Within BEEF-vdW, ordered Ta0.5Nb0.5B2 in P6/mmm (1 + 1 superlattice) is found to have an atomic volume of 9.3 Å³/atom.

When Ru (P63/mmc) is measured, a = 2.704, c = 4.282 Å (hcp, 298 K) and the density is 12.45 g/cm³ (wrought metal). Within r²SCAN, Ru is found to have an a of 2.705 Å, a unit cell dimension c of 4.257 Å, a D_calc of 12.44 g/cm3, a mean distance to the closest neighbouring atom of 2.640 Å and a mean nearest-neighbour (NN) distance of ruthenium for a coordination number of 12 of 2.673 Å.

α-USi2 was studied in r²SCAN, where its DOS within ~0.4 eV of E_F equals 1.866 states/eV per atom, its Hill-averaged shear modulus G_H equals 76.67 GPa, its Hill-averaged Young's modulus equals 195.8 GPa, its C11 equals 216.4 GPa, its C12 equals 130.0 GPa and its C13 equals 96.22 GPa.

Within PBEsol, the lanthanum yttrium iridium arsenide LaYIr2As2 in Imm2 (1 + 1 superlattice) is found to have a ΔE_f of -0.98 eV/atom.

Within HSE12, the hafnium zirconium iron selenide Hf3Zr3FeSe2 in P31m (2 + 2 superlattice) is found to have an atomic volume of 18.9 Å³/atom.

Within SCAN, BaSrOTe in Pma2 (2 + 2 superlattice) is found to have an average electron effective mass of 0.38 m0.

Within PBEsol, YGaSiGe in P4/mmm (1 + 1 superlattice) is found to have a DOS within ~0.4 eV of E_F of 0.390 states/eV per atom.

Within r²SCAN, HfZrCuAgSn4 in Pm (2 + 2 superlattice) is found to have a DOS within ~0.4 eV of E_F of 0.404 states/eV per atom.

Within r²SCAN, the lanthanum tantalum niobium oxide La2TaNbO8 in Cm (1 + 1 superlattice) is found to have an atomic volume of 13.7 Å³/atom.

Within rev-vdW-DF2, MgLaGa4 in F-43m (remark: doubtful: it includes the strain energy of another functional's geometry) is found to have a ΔE_f of -0.29 eV/atom.

When Mo (Im-3m) is measured, the shear modulus is 120 GPa (polycrystal, arc-cast), the Young's modulus is 320 GPa (fiber), the C11 is 460 GPa (single crystal, 293 K, ultrasonic), the C12 is 176 GPa (bcc, single crystal, 298 K) and the C44 is 110 GPa (bcc). Mo was studied in r²SCAN, where its DOS within ~0.4 eV of E_F equals 0.613 states/eV per atom, its Hill-averaged shear modulus G_H equals 127.8 GPa, its Hill-averaged Young's modulus equals 331.5 GPa, its C11 equals 494.0 GPa, its C12 equals 161.0 GPa and its C44 equals 106.9 GPa.

the hafnium zinc nitride Hf2ZnN in Cmcm was studied in PBEsol, where its DOS within ~0.4 eV of E_F equals 0.399 states/eV per atom.